Crystal & Space group & Case & Theory & Result & lab value \\
\hline
WRu₂Al & Fm3̄m & - & PBE & mass per unit volume 11.93 g/cm³; average nearest-neighbor distance 2.653 angstrom; lattice parameter a 6.126 angstrom; average Ru-site bond length (8 nearest neighbors) 2.653 angstrom & - \\
MoP & P6₃/mmc & - & PBE & mass per unit volume 7.255 g/cm³; average nearest-neighbor distance 2.462 angstrom; lattice parameter a 3.229 angstrom; lattice constant c 6.435 angstrom; average P-site bond length (6 nearest neighbors) 2.462 angstrom & MoP (P-6m2): density = 7.5 g/cm³ \\
Mn3CoPdNi & P4mm & - & PBE & mass per unit volume 8.168 g/cm³; average nearest-neighbor distance 2.546 angstrom; lattice parameter a 2.967 angstrom; lattice constant c 8.977 angstrom; mean distance between the Mn site and its first-shell neighbors 2.614 angstrom & - \\
ordered Sr₀.₅Ca₀.₅HfO₃ & P4/mmm & - & PBEsol & mass per unit volume 7.002 g/cm³; average nearest-neighbor distance 2.214 angstrom; lattice parameter a 4.099 angstrom; lattice constant c 8.197 angstrom; average Hf-site bond length (6 nearest neighbors) 2.049 angstrom & - \\
Mg₂SnZnO₄ & I4mm & - & PBEsol & mass per unit volume 5.299 g/cm³; average nearest-neighbor distance 2.073 angstrom; lattice parameter a 3.075 angstrom; lattice constant c 19.66 angstrom; average Zn-site bond length (4 nearest neighbors) 2.084 angstrom & - \\
CuZn₆O₇ & Imm2 & - & PBE & mass per unit volume 5.463 g/cm³; average nearest-neighbor distance 1.991 angstrom; lattice parameter a 3.270 angstrom; lattice parameter b 22.90 angstrom; lattice constant c 4.609 angstrom; average Cu-site bond length (4 nearest neighbors) 1.998 angstrom & - \\
Na₅AuSb₂ & R3̄m & - & PBE & mass per unit volume 4.118 g/cm³; average nearest-neighbor distance 3.019 angstrom; lattice parameter a 5.328 angstrom; lattice constant c 27.33 angstrom; mean distance between the Na site and its first-shell neighbors 3.485 angstrom & - \\
Ba2ZrTiO6 & Fm-3m & started as R3m & PBEsol & mass per unit volume 6.217 g/cm³; average nearest-neighbor distance 2.175 angstrom; lattice parameter a 8.166 angstrom; shortest interatomic distance involving Ti 1.982 angstrom & - \\
B2 ScCd & Pm3̄m & - & PBEsol & mass per unit volume 6.170 g/cm³; average nearest-neighbor distance 3.019 angstrom; lattice parameter a 3.486 angstrom; average Cd-site bond length (8 nearest neighbors) 3.019 angstrom & a = 3.513 Å (CsCl type, 298 K) \\
ordered AlP₀.₅Sb₀.₅ & P3m1 & - & PBE & mass per unit volume 3.400 g/cm³; average nearest-neighbor distance 2.471 angstrom; lattice parameter a 4.131 angstrom; lattice constant c 6.831 angstrom; average Al-site bond length (4 nearest neighbors) 2.545 angstrom & - \\
GeSc2Se2Te2 & R3m & - & rVV10 & mass per unit volume 4.990 g/cm³; average nearest-neighbor distance 2.780 angstrom; lattice parameter a 3.987 angstrom; lattice constant c 41.75 angstrom; average Sc-site bond length (6 nearest neighbors) 2.817 angstrom & - \\
PtReTe₄ & P2/m & - & rev-vdW-DF2 & mass per unit volume 9.680 g/cm³; average nearest-neighbor distance 2.691 angstrom; lattice parameter a 5.654 angstrom; lattice parameter b 3.851 angstrom; lattice constant c 7.028 angstrom; conventional unit-cell parameter β 91.64 degrees & - \\